Calculated properties

Al₂AsPSe₆Te₂ in P1, no. 1 | PET-OMat-S (machine-learned potential) | arithmetic mean of the Voigt and Reuss shear moduli 8.32 GPa | Hill-averaged Young's modulus 20.79 GPa | ν_VRH 0.249 | isotropic aggregate V_P 2.465 km s⁻¹ | transverse sound velocity v_t of the polycrystalline aggregate 1.425 km s⁻¹ | θ_D from the mean sound velocity 151.5 K
InZn₂Ca₂ in Immm, no. 71 | HSEsol | V/N 24 Å³ per atom
Sr3AsClBr2 in P4/mmm | HSE | formation energy from the elements -2.1 eV/atom
TiAs in P-6m2, -3% biaxial strain in the (0001) plane | WC | magnetic moment 0.3 μ_B/atom
AlZnSbTe in R3m, no. 160, -2% uniaxial strain along [1-100] | LC-ωPBE | computed direct gap E_g,dir 6.315 eV
Ni₂LaP₂ in I4/mmm, no. 139, at 6 GPa | GGA-PBEsol (remark: without LO-TO splitting) | maximum zone-center phonon frequency (no LO-TO splitting) 351 cm⁻¹
Ti₂MgO₄ in Fd-3m, no. 227 | DFT-LDA | V/N 10 Å³ per atom
In4Ga2Sb3As3 in P3m1 | r²SCAN (remark: without LO-TO splitting) | maximum zone-center phonon frequency (no LO-TO splitting) 224 cm⁻¹
Al₃PdLa₃Si₂ in P-62m, no. 189 | PBEsol+DMFT | computed E_gap 0.0 eV
Mg₂CaNP in P4/mmm, no. 123 | AM05 | V/N 17 Å³ per atom
V₂ZrS₃Se₃ in P3m1, no. 156 | DFT-LDA | density of states N(E) averaged over approximately E_F ± 0.2 eV 0.522 states/eV per atom | DOS spin polarization near E_F 52.88 % | largest local magnetic moment (spin contribution) 0.996 μB
LaKS₂ in R-3m, no. 166, -3% uniaxial strain along [1-100] | GGA-PBEsol | static relative permittivity 13
Ga₅InBSb₇ in R3m, no. 160 | GGA-PBEsol | elastic modulus C44 27.15 GPa | ν_VRH 0.267 | Vickers hardness (empirical model) 4.422 GPa | isotropic aggregate V_P 4.033 km s⁻¹ | transverse sound velocity v_t of the polycrystalline aggregate 2.274 km s⁻¹ | θ_D from the mean sound velocity 248.7 K
SrGaAlS4 in P4/nbm | PET-OMat-S (machine-learned potential) | arithmetic mean of the Voigt and Reuss shear moduli 20.12 GPa | Hill-averaged Young's modulus 50.33 GPa | elastic modulus C11 54.02 GPa | elastic modulus C12 20.35 GPa | elastic modulus C13 14.57 GPa | elastic modulus C33 104.6 GPa
InNi₃ in Pm-3m, no. 221 | GGA-PBEsol | V/N 12 Å³ per atom
VY₂AsO₈ in I-4m2, no. 119 | GGA-PBEsol | V/N 13 Å³ per atom
In4NPAs2 in I-4 | GFN1-xTB (tight binding) | elastic modulus C44 22.23 GPa | ν_VRH 0.364 | Vickers hardness (empirical model) 2.732 GPa | isotropic aggregate V_P 3.879 km s⁻¹ | transverse sound velocity v_t of the polycrystalline aggregate 1.796 km s⁻¹ | θ_D from the mean sound velocity 208.2 K
HgCN₂ in P2₁/c, no. 14, -3% biaxial strain in the (010) plane | rVV10 | lowest q = 0 optical phonon frequency ν_opt (minus sign if imaginary) 29.84 cm⁻¹
PbGe₄Si in P3m1, no. 156 | MGGAC | density of states N(E) averaged over approximately E_F ± 0.2 eV 0.035 states/eV per atom
Al₂Pt₂Ir in P-3m1, no. 164, at 10 GPa | r²SCAN | volumetric change -4.332 %
Ga₂PdSc₃ in P4/mmm, no. 123 | GGA-PBEsol | basal-plane ρλ 18.34 10⁻¹⁶ Ω m² | c-axis resistivity scaling figure of merit (ρ_0λ) 23.53 10⁻¹⁶ Ω m² | ν_VRH 0.321 | isotropic aggregate V_P 5.032 km s⁻¹ | transverse sound velocity v_t of the polycrystalline aggregate 2.586 km s⁻¹ | θ_D from the mean sound velocity 329.5 K
L12 SnPd₃, +1.5% biaxial strain in the (111) plane | SG4 | strain energy E_s 6.414 meV per atom | average in-plane normal stress (+ tensile, − compressive) 4.247 GPa
ordered Cs₀.₅Rb₂.₅AuBr₂ in C2/m, no. 12, -1.5% biaxial strain in the (001) plane, other dimensions held | evGW@r²SCAN | computed E_gap 6.0 eV
ScZrMn4 in F-43m | SevenNet-l3i5 (machine-learned potential) | V/N 14 Å³ per atom